HSE06 run on Co3NiTi4 in Amm2 (remark: doubtful: it includes the strain energy of another functional's geometry) finished: heat of formation = -0.18 eV per atom
OFR2 run on AuBi2As in R3m (remark: doubtful: it includes the strain energy of another functional's geometry) finished: heat of formation = 0.06 eV per atom
r2SCAN run on O12Y4Zr3 in R-3 finished: heat of formation = -3.82 eV per atom
r2SCAN run on Au4In5Sn3 in R3m finished: heat of formation = -0.22 eV per atom
PBEsol+D3(BJ) run on K2Se4SrZn2 in C2/m (remark: doubtful: it includes the strain energy of another functional's geometry) finished: heat of formation = -1.17 eV per atom
r2SCAN run on NiPbSn2Sr in Imm2 finished: heat of formation = -0.39 eV per atom
r2SCAN+D3(BJ) run on gamma-InSe in R3m, 2D slab, 1 layer thick finished: heat of formation = -0.61 eV per atom
PET-OMat-S (machine-learned potential) run on LaPd2Sn2 in C2/m finished: heat of formation = -0.78 eV per atom